Calculated properties

Calculations on Ta₂WSe₂S₄ (P3m1, No. 156) with r2SCAN+rVV10 yield a band centre from the Fermi level (filled shells, S 3p) of -3.36 eV.
Calculations on Cs₂KNp₂S₇ (I4/mmm, No. 139) with r2SCAN+rVV10 yield a band centre from the Fermi level (filled shells, Np 5f) of -1.58 eV, an electrons per atom (filled shells, S 3p) of 4.5 and a band centre from the Fermi level (filled shells, S 3p) of -2.14 eV.
With r2SCAN+rVV10, we obtain for InGe2SbTe5 (P3m1) a band centre from the Fermi level (filled shells, Te 5p) of -3.10 eV.
With r2SCAN+rVV10, we obtain for Cs3Sn4Br12 (Im-3m) a band centre from the Fermi level (filled shells, Br 4p) of -2.76 eV.
With r2SCAN+rVV10, we obtain for La₈AuAs₃Te₄ (R3̄m, No. 166) a band centre from the Fermi level (filled shells, Te 5p) of -3.59 eV.
Calculations on TlPdTe (C2/m, No. 12) with r2SCAN+rVV10 yield a band centre from the Fermi level (filled shells, Te 5s) of -11.53 eV, an electrons per atom (filled shells, Te 5p) of 4.2 and a band centre from the Fermi level (filled shells, Te 5p) of -3.02 eV.
With r2SCAN+rVV10, we obtain for Y₄Sb₂PS (P2/m, No. 10) a band centre from the Fermi level (filled shells, P 3p) of -3.26 eV, an electrons per atom (filled shells, S 3p) of 4.7 and a band centre from the Fermi level (filled shells, S 3p) of -5.08 eV.
Calculations on Y₅SnS₅ (C2/m, No. 12) with r2SCAN+rVV10 yield a band centre from the Fermi level (filled shells, S 3p) of -4.34 eV.
With r2SCAN+rVV10, we obtain for CuInSe2 (P3m1) a band centre from the Fermi level (filled shells, Se 4p) of -4.33 eV.
Calculations on Zr₂Ti₂GaC₃ (P6₃/mmc, No. 194) with r²SCAN yield a band centre from the Fermi level (filled shells, Ga 4p) of -2.11 eV, an electrons per atom (filled shells, C 2p) of 3.3 and a band centre from the Fermi level (filled shells, C 2p) of -3.00 eV.
Calculations on La₄SiAsS₂ (P2/m, No. 10) with r2SCAN+rVV10 yield a band centre from the Fermi level (filled shells, As 4s) of -10.31 eV, an electrons per atom (filled shells, As 4p) of 3.7, a band centre from the Fermi level (filled shells, As 4p) of -2.34 eV, an electrons per atom (filled shells, S 3p) of 4.6 and a band centre from the Fermi level (filled shells, S 3p) of -4.19 eV.
With r2SCAN+rVV10, we obtain for La₃ScTe₄ (Cmmm, No. 65) a band centre from the Fermi level (filled shells, Te 5s) of -12.37 eV, an electrons per atom (filled shells, Te 5p) of 4.4 and a band centre from the Fermi level (filled shells, Te 5p) of -4.11 eV.
Calculations on La₄AgCu₆S₁₀ (P1̄, No. 2) with r²SCAN yield a band centre from the Fermi level (filled shells, Cu 3d) of -2.09 eV, an electrons per atom (filled shells, S 3p) of 4.8 and a band centre from the Fermi level (filled shells, S 3p) of -3.28 eV.
Calculations on Na3BaYb2BiSb2 (Amm2) with r2SCAN+rVV10 yield a band centre from the Fermi level (filled shells, Bi 6s) of -10.90 eV, an electrons per atom (filled shells, Bi 6p) of 4.5, a band centre from the Fermi level (filled shells, Bi 6p) of -2.29 eV, an electrons per atom (filled shells, Sb 5s) of 1.5, a band centre from the Fermi level (filled shells, Sb 5s) of -9.23 eV and an electrons per atom (filled shells, Sb 5p) of 4.3.
With r²SCAN, we obtain for NaPdNp2Se4 (Cmcm) a band centre from the Fermi level (filled shells, Se 4p) of -3.09 eV.
Calculations on Ba₄InBi₈ (Pmm2, No. 25) with r2SCAN+rVV10 yield a band centre from the Fermi level (filled shells, Bi 6s) of -10.68 eV, an electrons per atom (filled shells, Bi 6p) of 3.7 and a band centre from the Fermi level (filled shells, Bi 6p) of -2.21 eV.